Relaxed structures from a DFT study of the gas-phase ligand exchange Hf(N(CH3)2)4 + SiH2Cl2 → Hf(N(CH3)2)3Cl + SiH2ClN(CH3)2

They can include metastable forms and fragments. Learned potentials proposed many of the starting structures.

The products' complex (8 C, 2 Cl, 26 H, 1 Hf, 4 N and 1 Si atoms, singlet), relaxed in ωB97X-D3(BJ):
42
pbc="F F F"
Hf -0.714 0.248 -0.089
C -0.305 1.321 2.874
H -0.742 2.266 2.533
H -1.117 0.594 3.043
H 0.22 1.505 3.823
N 0.624 0.781 1.857
C 1.406 -0.3 2.486
H 0.724 -1.07 2.876
H 2.011 0.1 3.316
H 2.087 -0.769 1.764
C -1.472 0.745 -2.986
H -0.775 0.715 -3.847
H -2.498 0.636 -3.387
H -1.41 1.749 -2.537
N -1.179 -0.287 -2.006
C -1.252 -1.61 -2.59
H -1.044 -2.379 -1.831
H -2.255 -1.813 -3.017
H -0.52 -1.738 -3.412
C 1.406 2.081 -1.77
H 2.454 2.434 -1.785
H 0.755 2.956 -1.644
H 1.187 1.613 -2.742
N 1.194 1.14 -0.671
C 1.909 -0.115 -0.917
H 1.473 -0.948 -0.327
H 2.97 -0.051 -0.617
H 1.84 -0.414 -1.974
C -2.467 -1.792 0.738
H -3.002 -0.868 0.448
H -2.8 -2.584 0.039
H -2.819 -2.056 1.753
N -1.024 -1.598 0.694
C -0.301 -2.808 1.002
H 0.784 -2.658 0.909
H -0.582 -3.633 0.317
H -0.501 -3.161 2.033
Cl -2.361 1.943 0.289
Si 1.694 2.009 1.072
H 0.942 3.198 0.618
H 3.096 1.647 0.739
Cl 2.364 2.975 2.927

The reactants' complex (8 C, 2 Cl, 26 H, 1 Hf, 4 N and 1 Si atoms, singlet), relaxed in ωB97X-D3(BJ):
42
pbc="F F F"
Hf -0.129 -0.252 -0.141
C -1.889 -2.621 -1.484
H -2.723 -1.908 -1.424
H -1.744 -2.881 -2.551
H -2.194 -3.548 -0.958
N -0.696 -2.05 -0.907
C 0.443 -2.952 -0.958
H 1.343 -2.473 -0.529
H 0.263 -3.878 -0.377
H 0.696 -3.246 -1.995
C 2.688 1.053 -0.724
H 3.633 0.488 -0.849
H 2.596 1.287 0.348
H 2.809 2.014 -1.264
N 1.547 0.302 -1.199
C 1.696 -0.061 -2.597
H 0.849 -0.679 -2.933
H 2.622 -0.645 -2.767
H 1.74 0.83 -3.254
C -1.469 1.985 1.772
H -0.609 2.036 2.454
H -2.066 1.103 2.046
H -2.08 2.894 1.904
N -1.01 1.868 0.373
C -0.146 2.998 0
H 0.781 2.959 0.593
H 0.115 2.93 -1.064
H -0.648 3.961 0.18
C 0.136 -1.986 2.419
H 1.059 -2.559 2.635
H -0.389 -1.833 3.383
H -0.51 -2.606 1.78
N 0.428 -0.721 1.768
C 1.277 0.116 2.589
H 0.82 0.323 3.578
H 1.463 1.09 2.108
H 2.266 -0.349 2.774
Cl -1.61 0.837 -2.468
Si -2.443 1.478 -0.649
H -3.831 1.269 -0.185
H -2.176 -0.043 -0.109
Cl -2.907 3.47 -1.314
